| formula | system | functional | remark | q(EF = E_VBM), InAs [e] | q (EF at InAs CBM) [e] |
|---|---|---|---|---|---|
| V_As defect in the vicinity of the interface between HfO₂ and the In-terminated (001) surface of InAs | 5.0 Å into the InAs from interface 1, the upper cation-terminated (001) face of InAs against HfO₂, site bonded to 4 In | TASK | one site in one model; shallow levels aren't counted | 1 | -1 |